W on Mo's site in a stack of monoclinic HfO2(010) between Mo(110) electrodes with 5.6 more O per nm², electrode surface layer at interface 1, local coordination 9×Mo + 2×O, areal concentration 9.4×10¹³ cm⁻² by LAK (remark: one site in one model; not checked against measurements) => formation energy at the electrode's Fermi level (against bcc W and bcc Mo) 0.42 eV
h-boron nitride in P6_3/mmc, #194, complex formed by a N vacancy and a Mg-on-B substitution (V_N–Mg_B), at the measured lattice, charge 0, atom: N with 2 B at 1.37 to 1.40 Å and 1 Mg at 1.90 Å, 1.9 Å from the defect by r2SCAN ΔSCF (remark: such values missed their lab check) => N 1s core-level binding energy shift from the defect-free crystal -2.39 eV, initial-state component of the nitrogen 1s XPS chemical shift, referenced to the defect-free host -2.30 eV, ΔEB(N 1s) due to final-state effects (vs. the pristine host) -0.09 eV
C in Fd-3m, Sn on C's site next to a vacancy of C, charge 0, spin 1, about D3d symmetry, nucleus: C with 4 C at 1.51 to 1.56 Å, 1.51 Å from the atom with the most spin, mean of 12 alike by HSE06 hybrid DFT => ¹³C hyperfine A-tensor eigenvalue closest to zero -3.20 MHz, ¹³C hyperfine tensor eigenvalue with the second-largest absolute value -4.76 MHz, largest-magnitude principal component of the carbon-13 HFC tensor -5.65 MHz, core-polarization contribution to the ¹³C isotropic hyperfine coupling constant -0.25 MHz
tantalum mononitride (TaN) in Fm-3m, #225, isolated 1.1 nm thick (100) slab, conduction along [011] at 300 K, 5 atomic planes thick by r2SCAN meta-GGA (remark: not checked against measurements) => ballistic-limit G/W (chemical potential shift Δμ = -0.2 eV) 15.5 G₀/nm, ballistic-limit G/W (chemical potential shift Δμ = -0.1 eV) 16.4 G₀/nm, ballistic-limit G/W (chemical potential shift Δμ = +0.1 eV) 16.1 G₀/nm, ballistic-limit G/W (chemical potential shift Δμ = +0.2 eV) 15.7 G₀/nm
indium on the hafnium site near the interface of a-HfO2 on a-In3GaZn2O8, located 0.7 Å from interface 2 within amorphous HfO2, 8 O nearest neighbours, EF at VBM(a-In3GaZn2O8), μ referenced to tetragonal In, hcp Hf by HISS (remark: one site in one model; a hybrid's energy for a metal is a doubtful reference; not checked against measurements) => formation energy, charge state 0 8.24 eV, formation energy, charge state -1 9.73 eV
rock salt magnesia, Mn-on-Mg substitution (Mn_Mg), spin-polarized, total moment 4 μB at charge state +1 and 5 μB at charge state 0 by r2SCAN meta-GGA (remark: from an extrapolated curve; such barriers missed their lab check, and real ones can be far lower) => classical thermal barrier for electron capture from the 1D configuration-coordinate model, starting charge state +1 0.47 eV, hole capture barrier Eb (classical, CCD, initial charge state q = 0) 0.14 eV
HfO2 in Pca21, Ti on Hf's site next to interstitial O, charge +2, at a 3-fold site of O, C1 symmetry, local vibrational mode: the highest of 2, mainly a stretch of O-O by PBEsol at r2SCAN's lattice (remark: its lab check passed, but had no case like this) => mode frequency (harmonic) 911 1/cm
amorphous In-Ga-Zn oxide (In:Ga:Zn = 10:1:1), In atom (bonded to 6 O at 2.10 to 2.37 Å), defect-free, quenched sample 6 by r2SCAN meta-GGA (remark: such values missed their lab check, which had only other elements; a learned potential made the glass) => C_Q (e²qQ/h) of ¹¹⁵In -185 MHz, EFG tensor asymmetry 0.86
substitution of C2H6O2 for H2O in aqueous [Hf(OH)2(H2O)6]²⁺ to form [Hf(C2H5O2)(OH)(H2O)6]²⁺, ligand, in any protonation state: ethylene glycol by r2SCAN-D4/SMD//B3LYP-D4 with 12 explicit outer waters (remark: not checked against measurements, and ωB97M-V/SMD's mean absolute error on binding constants is 2.5 log units) => logarithmic equilibrium constant log K at 25 °C 0.1
planar-constrained hexagonal h-Zn0.67Mg0.33O doped with Al on 12.5% of cation sites and charge-balanced by 6.25% cation vacancies, zero external stress, random alloy modelled by one Zn23Mg16Al6O48 SQS by r2SCAN+rVV10 => effective CN of O 4.3, mean bond length around O 1.989 Å
a CuInP2S6-type monolayer of CuInP2Se6, at -4% biaxial strain, relaxed from a polar start, dipole pointing down by HSE06 on r2SCAN+rVV10 geometries (remark: not checked against measurements; it has no polar well) => calculated electronic band gap 1.85 eV
sapphire (aluminium oxide), complex formed by an Y-on-Al substitution and a Ca-on-Al substitution (Y_Al–Ca_Al), charge 0, spin 1/2, about C1 symmetry, nucleus: Al with 6 O at 1.81 to 1.98 Å, 1.96 Å from the atom with the most spin by r2SCAN on HSE06 geometries => integrated spin magnetization in the atom's Voronoi volume -0.007 electrons
H-covered In0.5Ga0.5P(001)-2×2, band of the antisymmetric C-H stretch of CH3 bonded to Zn (2 modes per cell) at the reacting site after the step Zn(CH3)2(g) + H* → ZnCH3* + CH4(g) (at a surface P atom; with one H on each dimer), 1.3 nm² cell by r2SCAN+rVV10 (remark: not checked against measurements; the product may have lower forms) => IR intensity per cell with the field normal to the surface 1.4 km/mol
Mo-site Ti substitution at the coincidence interface joining tetragonal MoSi2(110) to Si-terminated 3C-SiC(111), solute occupying the most compressed Mo site, one per 0.71 nm², surface cells matched 4:9, rotated by 0.1°, SiC strained -2% and -2.3% by r2SCAN meta-GGA (remark: not checked against measurements; an idealized interface, with no sites tried inside the SiC) => E_seg vs. substitutional solute in bulk MoSi2 (E_seg < 0: segregation favored) 0.18 eV
wurtzite gallium(III) nitride in P6_3mc, #186, complex formed by a Zn-on-Ga substitution and an As-on-N substitution (Zn_Ga–As_N), charge 0, spin 1/2, about Cs symmetry, nucleus: Ga with 3 N at 1.92 to 1.93 Å and 1 As at 2.29 Å, 2.29 Å from the atom with the most spin by PBEsol on HSE06 geometries => ⁶⁹Ga quadrupole coupling constant 13.5 MHz, integrated spin magnetization in the atom's Voronoi volume 0.012 electrons
Ir(CH2CHCH2)(CO)3(g) + 3 O2(g) → Ir(s) + 3 CO2(g) + 3 CO(g) + 5/2 H2(g) by optB88-vdW//rev-vdW-DF2 (remark: this method missed its lab check, putting depositions too far uphill) => ΔE_rxn (electronic) -10.18 eV, Gibbs reaction energy at 200 °C, all gases at 1 bar each -13.32 eV, Gibbs reaction energy at 300 °C, all gases at 1 bar each -13.86 eV, Gibbs reaction energy at 400 °C, all gases at 1 bar each -14.41 eV
gas-phase ligand exchange Ni(acac)2 + SiH(CH3)3 → NiH(acac) + Si(CH3)3(OC(CH3)(CHC(CH3)(O))), acac: acetylacetonate by ωB97X-D3(BJ) (remark: a ground state's spin is unsure) => molar reaction entropy ΔrS at T = 298 K and p = 1 bar 29.5 J/(mol K), ZPE correction to ΔH_rxn -5.7 kJ/mol
amorphous SiO2 with 4.1 OH per nm², C atom (in C2H5OSi; bonded to 2 H, O and C) of the adsorbed product of the step O-H* + (O)2Si(OEt)2* → (O)3Si(OEt)* + EtOH (earlier: Si(OEt)4 binds at O-H and loses OEt as EtOH, then the grafted group loses OEt as EtOH to another O-H), coverage 0.69 per nm² by PBEsol ΔSCF on r2SCAN+rVV10 geometries (remark: its lab check passed, but had no case like this; one small patch, and a learned potential made the glass; the surface is metastable, as it has a lower form; the product may have lower forms) => EB(C 1s) (adsorbate-free surface E_vac = 0, calibrated to one experimental line) 291.95 eV
amorphous oxide with a metal composition of In:Ga:Zn = 5:1:6, O atom (bonded to 1 In, 1 Ga and 1 Zn at 1.85 to 2.14 Å), quenched structure 7, no defects by HSE06 on r2SCAN geometries (remark: such values missed their lab check; a learned potential made the glass) => NQCC C_Q for ¹⁷O 4.61 MHz
bare Al(111), band of the Al-N stretch of N bonded to Al and two C (mixed with the symmetric N-C stretch of CH3 bonded to N; one mode per cell) at the reacting site after the step Hf(NMe2)4 → Hf(NMe2)3* + NMe2*, 1.1 nm² cell by rev-vdW-DF2 (remark: not checked against measurements; the product may have lower forms) => IR intensity per cell with the field normal to the surface 2.6 km/mol
w-aluminum nitride, complex formed by a Ge-on-Al substitution and a C-on-N substitution (Ge_Al–C_N), charge +1, spin 1/2, about Cs symmetry, nucleus: Al with 4 N at 1.88 to 1.93 Å, 4.81 Å from the atom with the most spin by r2SCAN on HSE06 geometries (remark: the isotropic part lacks core polarization) => a_iso(²⁷Al) 3.71 MHz, b(²⁷Al) = (A∥ − A_iso)/2 1.43 MHz
reaction Ru(Me-amd)2(CO)2* → Ru(Me-amd)(CO)2* + Me-amd* on Al-terminated RuAl(100) precovered with 13.6 H per nm², 1.61 nm² cell, Me-amd: N,N'-dimethylacetamidinate by harmonic transition-state theory on rev-vdW-DF2 (remark: this method missed its lab check on clean surfaces' barriers; the barrier may be far too high, as the path may not begin at the reactant's lowest pose; DFT didn't follow the whole path; may be too fast, as any rise to the separated fragments isn't counted) => log10 of the rate constant of the forward reaction in s⁻¹ at 200 °C 0.2, log10 of the rate constant of the forward reaction in s⁻¹ at 300 °C 2.4, log10 of the rate constant of the forward reaction in s⁻¹ at 400 °C 3.9
amorphous oxide with a metal composition of In:Ga:Zn = 1:3:2, O atom (bonded to 1 In and 2 Zn; 2.23 Å from the defect) at interstitial H (charge -1; as a hydroxyl; nearest metals Ga at 2.4 Å, Ga at 2.7 Å, Ga at 2.7 Å, Zn at 2.7 Å and Zn at 2.7 Å) by HSE06 on r2SCAN geometries (remark: such values missed their lab check; a learned potential made the glass; metals trap two of the electrons, and in HSE06 such forms are almost never as stable as charge +1; includes a lasting rearrangement of the glass) => NQCC C_Q for ¹⁷O -2.30 MHz
SiH4_ad on the Si termination of tetragonal MoSi2(112) already bearing Cl adatoms at an areal density of 8.1 nm⁻², surface cell area 1.24 nm² by rev-vdW-DF2 (remark: the surface itself rearranges; the layer has a lower arrangement that the search missed; may include a further rebuilding of the surface) => net adsorbate charge (Bader partitioning of the electron density) 0.02 e, ΔΦ_ads -0.05 eV, wavenumber of the stiffest harmonic adsorbate mode 2189 1/cm
dititanium nitride (Ti2N) in P4_2/mnm, #136, migration of the P interstitial, parallel to [001], the direction of highest diffusivity, in P2 gas at 1 bar, treated as a dilute solid solution with no compound phases, at equilibrium P replaces one N and pushes it off its site by r2SCAN+rVV10 + harmonic transition-state theory on rescaled r2SCAN geometries and vibrations (remark: not checked against measurements; the lowest interstitial has a host atom off its site, which may take a high barrier to reach; in the undisturbed crystal it would dissolve less, bind to vacancies more strongly and perhaps move faster; one saddle of the network is mostly a move of host atoms, with an assumed prefactor; a lower path may have been missed; reaching this path from the most stable site may cost more) => log10 permeability in atoms/(m·s) at 800 °C 15.7
In-Ga-O in the amorphous phase (In:Ga at. ratio 2:1), O atom (bonded to 3 In and 1 Ga; 2.86 Å from the defect) at an O vacancy (charge 0; the missing O was bonded to 2 In and 2 Ga; nearest metals Ga at 1.6 Å, In at 2.1 Å, Ga at 2.2 Å, In at 2.4 Å and Ga at 3.4 Å) by HSE06 on r2SCAN geometries (remark: such values missed their lab check; a learned potential made the glass; the structure isn't a minimum in HSE06) => NQCC C_Q for ¹⁷O -2.75 MHz
zircon (ZrSiO4), complex formed by the H interstitial and a La-on-Zr substitution (H_i–La_Zr), charge -1, spin 1/2, about C1 symmetry, nucleus: La with 8 O at 2.31 to 2.57 Å, part of the defect, 3.74 Å from the atom with the most spin by PBEsol on HSE06 geometries (remark: hardly checked against measurements for such a metal; this charge is never the stable one; the isotropic part lacks core polarization) => ¹³⁹La Fermi contact hyperfine coupling 0.20 MHz, b(¹³⁹La) (A∥ = a_iso + 2b) 0.42 MHz
W–O bond cleavage in WO2(OH)-OWO2OH (a cluster model of WO3) by OH⁻ in aqueous solution, with 3 extra water molecules treated explicitly, 1 mol L⁻¹ etchant, via hydrolysis by ωB97M-V/SMD//B3LYP-D4 (remark: this method missed its lab check; the vibrations don't confirm a saddle; includes the metal's uptake of water; the metal may hold too few waters; forms with a further bridge, which can be much lower, were left out) => ΔE‡ for W–O cleavage relative to separated reactants -171.7 kJ/mol
reaction (CH3)3CNH2* → CH3C(CH2)(CH3)NH2* + H* on Ru(0001) precovered with 1.3 COD per nm², 1.59 nm² cell, cod: 1,5-cyclooctadiene by optB88-vdW//rev-vdW-DF2 (remark: the same calculation in rev-vdW-DF2 missed its lab check on clean surfaces' barriers) => Ea from the adsorbed reactant 0.91 eV
C on Si's site with added F near the interface of nitrided SiO2 on the polar faces of 4H-SiC, 0.7 Å into the 4H-SiC from interface 1, the Si face, (0001), of 4H-SiC against nitrided SiO2 by HISS (remark: one site in one model; not checked against measurements) => energy released on binding a free F atom, with the defect in charge state +2 both before and after 4.64 eV, energy released on binding a free F atom, with the defect in charge state +1 both before and after 6.14 eV, energy released on binding a free F atom, with the defect in charge state 0 both before and after 4.90 eV, energy released on binding a free F atom, with the defect in charge state -1 both before and after 6.42 eV, binding energy of F relative to the gas-phase atom (Fermi energy at the valence-band maximum of 4H-SiC, positive if favourable) 6.14 eV, energy gain on capture of a neutral F atom from vacuum (Fermi level at the centre of the 4H-SiC gap, positive if exothermic) 5.10 eV
tungsten (W) in Im-3m, #229, ordered alloy with lithium at a site fraction x = 1/16 on the tungsten sublattice, neutral W15Li supercell, space group Pm-3m by r2SCAN meta-GGA => average lattice parameter a referred to the host unit cell 3.154 Å
Ga-Zn-O in the amorphous phase (Ga:Zn at. ratio 5:1), O atom (bonded to 3 Ga and 1 Zn; to 2 Ga and 1 Zn without the defect; 3.37 Å from the defect) at an O vacancy with one H 2.1 Å away (charge -1; as H on metal; the missing O was bonded to 3 Ga; the metals nearest to the vacant site are Ga at 1.5 Å, Ga at 1.7 Å, Ga at 2.5 Å, Ga at 3.5 Å and Zn at 3.5 Å) by HSE06 on r2SCAN geometries (remark: such values missed their lab check; a learned potential made the glass; metals trap two of the electrons) => NQCC C_Q for ¹⁷O -2.86 MHz